Task: estimate the optB88-vdW//rev-vdW-DF2 result for the reaction Rh(C2H4)2(Cp)* → Rh(C2H4)(Cp)* + C2H4* on Rh(111) precovered with 1.3 (Cp) per nm² (slab area 1.57 × 10⁻¹⁴ cm² per cell) (remark: the same calculation in rev-vdW-DF2 missed its lab check on clean surfaces' barriers; any barrier to entering the layer is left out).
Answer: transition-state energy referenced to the vapour-phase reactant -0.16 eV

Q: What does r2SCAN+rVV10//rev-vdW-DF2 give for CH3OH(ads) → CH2OH(ads) + H(ads) on Mo(110) at a F precoverage of 7.1 nm⁻² (slab area 1.12 × 10⁻¹⁴ cm² per cell) (remark: the same calculation in rev-vdW-DF2 missed its lab check on clean surfaces' barriers; the barrier may be too high, as the path starts above the reactants' lowest state; the layer rearranges into a higher form than its reference, and a lower one may exist; any barrier to entering the layer is left out)?
A: The transition-state energy referenced to the vapour-phase reactant is -0.08 eV.

Q: What does rev-vdW-DF2 give for the reaction Cu(dmap)2* → Cu(CH3N(CH3)CH2CH(CH2)O)(dmap)* + H* on Al-terminated θ-CuAl2(001) precovered with 1.6 dmap per nm² (1.83 nm² cell, dmap: 1-dimethylamino-2-propoxide) (remark: this method missed its lab check on clean surfaces' barriers; the surface itself rearranges; the layer rearranges into a higher form than its reference, and a lower one may exist; a lower path, on which other bonds change too, may exist)?
A: The transition-state energy referenced to the vapour-phase reactant is -1.05 eV.

Task: estimate the RPBE//rev-vdW-DF2 result for cyclo[CH(SiCl3)CHCHCHCH]* -> (Cp)* + SiCl3* on Si-terminated CoSi2(111).
Answer: transition-state energy referenced to the vapour-phase reactant 2.15 eV

Task: estimate the RPBE//rev-vdW-DF2 result for the formation of H* and I* from HI* on Si-terminated tetragonal MoSi2(112) precovered with 14.5 × 10¹⁴ O atoms/cm² (slab area 1.24 × 10⁻¹⁴ cm² per cell) (remark: the layer has a lower arrangement that the search missed; the surface itself rearranges; may include a further rebuilding of the surface; any barrier to entering the layer is left out).
Answer: transition-state energy referenced to the vapour-phase reactant 0.03 eV

Task: estimate the RPBE//rev-vdW-DF2 result for the conversion of surface-bound NH3 to surface-bound NH2 and one H adatom on Ir(111) with acac preadsorbed at an areal density of 1.9 nm⁻² (1.61 nm² cell, acac: acetylacetonate) (remark: any barrier to entering the layer is left out).
Answer: transition-state energy referenced to the vapour-phase reactant 0.76 eV

Q: What does r2SCAN+rVV10//rev-vdW-DF2 give for the reaction Ru(dmbd)(CO)3* → Ru(CO)3* + dmbd* on Ru(0001) precovered with 0.6 dmbd per nm² (1.59 nm² cell, dmbd: 2,3-dimethylbutadiene) (remark: the same calculation in rev-vdW-DF2 missed its lab check on clean surfaces' barriers; DFT didn't follow the whole path)?
A: The transition-state energy referenced to the vapour-phase reactant is -2.85 eV.

Task: estimate the RPBE//rev-vdW-DF2 result for SiH2I2* -> SiH2I* + I* on RhSi(011) with the MnP structure, Si-terminated, in the b < a < c setting (remark: it probably has a faster way to split).
Answer: transition-state energy referenced to the vapour-phase reactant 0.92 eV